Q: What does RPBE at r²SCAN's lattice give for a Ca–C defect pair (Ca_Al–C_Al) in alpha-aluminum(III) oxide (q = -3, point group C1)?
A: The shortest C–O bond length at the defect is 1.413 angstrom.

Task: estimate the r²SCAN+rVV10 result for a C atom (bonded to O and 2 C, and to Si of the surface) of intact adsorbed acetylacetone (enol) on bare Si(111), with adatoms and rest atoms (2×2) (coverage 0.65 per nm²) (remark: the real surface's full reconstruction is left out; at best metastable, as a reacted form is lower).
Answer: length of the C–O bond 1.42 angstrom, minimum C–C bond length 1.50 angstrom, largest bond length d(C–C) 1.53 angstrom, distance from adsorbate C to the bonded surface Si atom 2.02 angstrom and height above the topmost non-hydrogen atom of the adsorbate-free surface 1.0 angstrom